Simulation summary

Within r2SCAN meta-GGA, Hf2FeNi6 [C2/m] is found to have a density ρ of 11.15 g/cm³, an average nearest-neighbor distance of 2.456 Å, a lattice parameter a of 4.735 Å, a cell parameter along the b axis of 8.006 Å, a c lattice constant of 6.240 Å and an angle β between the conventional lattice vectors a and c of 105.6 degrees.
Within r2SCAN+D3(BJ), AsSb4P [Cm] is found to have a density ρ of 5.704 g/cm³, an average nearest-neighbor distance of 2.646 Å, a lattice parameter a of 11.61 Å, a cell parameter along the b axis of 3.982 Å, a c lattice constant of 8.433 Å and an angle β between the conventional lattice vectors a and c of 117.7 degrees.
Sn5PbO8 [P-1] was studied in r2SCAN+rVV10, where its density ρ equals 6.588 g/cm³, its average nearest-neighbor distance equals 2.077 Å, its lattice parameter a equals 4.901 Å, its cell parameter along the b axis equals 5.864 Å, its c lattice constant equals 8.173 Å and its avg. distance from Sn to its 3 NNs equals 2.090 Å.
Within r2SCAN meta-GGA, Nb₃ON₂ [P4/mmm, #123] is found to have a density ρ of 7.061 g/cm³, an average nearest-neighbor distance of 2.090 Å, an avg. distance from O to its 4 NNs of 2.145 Å and an avg. distance from N to its 4 NNs of 2.103 Å.
Within r2SCAN meta-GGA, ZnPbSe2 [P4/mmm] is found to have a density ρ of 7.279 g/cm³, an average nearest-neighbor distance of 2.898 Å, an avg. distance from Pb to its 6 NNs of 2.907 Å and an avg. distance from Zn to its 6 NNs of 2.907 Å.
Within DFT (PBEsol), ZnHgGe₂P₃As [P1, #1] is found to have a density ρ of 5.553 g/cm³, an average nearest-neighbor distance of 2.376 Å, a lattice parameter a of 5.607 Å, a cell parameter along the b axis of 5.635 Å, a c lattice constant of 6.752 Å and an avg. distance from Hg to its 4 NNs of 2.535 Å.
Within r2SCAN meta-GGA, ZrTiNi₄Si₁₂ [C2/m, #12] is found to have a density ρ of 4.551 g/cm³, an average nearest-neighbor distance of 2.390 Å, a lattice parameter a of 7.551 Å, a cell parameter along the b axis of 10.69 Å, a c lattice constant of 7.361 Å and an angle β between the conventional lattice vectors a and c of 119.2 degrees.
Al4InAs2Sb3 [Cm] was studied in r2SCAN meta-GGA, where its density ρ equals 4.401 g/cm³, its average nearest-neighbor distance equals 2.545 Å, its lattice parameter a equals 14.20 Å, its cell parameter along the b axis equals 4.291 Å, its c lattice constant equals 10.50 Å and its angle β between the conventional lattice vectors a and c equals 119.5 degrees.
Within DFT (PBEsol), GeN3Br [P21/m] is found to have a density ρ of 3.629 g/cm³, an average nearest-neighbor distance of 1.663 Å, a lattice parameter a of 6.233 Å, a cell parameter along the b axis of 3.682 Å, a c lattice constant of 7.768 Å and an angle β between the conventional lattice vectors a and c of 92.66 degrees.
Within DFT (PBEsol), LiCu₂TaSe₃S [Cm, #8] is found to have a density ρ of 5.115 g/cm³, an average nearest-neighbor distance of 2.367 Å, a lattice parameter a of 7.932 Å, a cell parameter along the b axis of 7.791 Å, a c lattice constant of 6.140 Å and an angle β between the conventional lattice vectors a and c of 92.00 degrees.
Hf₆MnP₂ [P6̄2m, #189] was studied in DFT (PBEsol), where its density ρ equals 12.52 g/cm³, its average nearest-neighbor distance equals 2.660 Å, its lattice parameter a equals 7.225 Å, its c lattice constant equals 3.484 Å and its avg. distance from P to its 9 NNs equals 2.775 Å.
Within HSE06 hybrid DFT, Sc₃Ga₅N₈ [I4̄m2, #119] is found to have a density ρ of 4.932 g/cm³, an average nearest-neighbor distance of 1.987 Å, a lattice parameter a of 6.573 Å, a c lattice constant of 9.281 Å, an avg. distance from Sc to its 4 NNs of 2.067 Å and an avg. distance from Ga to its 4 NNs of 1.980 Å.